According to r2SCAN molecular dynamics, a recoiling Sb atom in AlSb (space group F-43m) (bonded to 4 Al, 144-atom cell at 0 K, kicked about 3° off [100], 52° from pointing at a bonded neighbour, on a line that passes 2.0 Å from the Al atom 4.7 Å ahead) (remark: not checked against measurements) has a threshold displacement energy for any permanent damage of 12.5 eV and a threshold displacement energy for Frenkel pair formation (not necessarily involving the struck atom) of 12.5 eV.